First-principles data

Task: estimate the vdW-DF result for RhCoAl in Fmmm.
Answer: N(E) within ~0.2 eV of E_F 0.792 states/eV per atom, near-E_F spin polarization -37.37 % and largest atomic spin magnetic moment 1.586 μ_B